TiO(SeO3) [P212121] | r2SCAN+rVV10 | theoretical bandgap: 2.8 eV
LiNbO2 [P63/mmc] | G0W0 with spin-orbit coupling | theoretical bandgap: 2.4 eV
Ag2HfTiO2(AsO4)2 [Pna21] | HSE06 | theoretical bandgap: 4.0 eV
zinc blende indium phosphide [F-43m] | an optimally tuned hybrid with spin-orbit coupling | theoretical bandgap: 1.6 eV [measured: band gap 1.34 eV (zincblende, 300 K, direct)]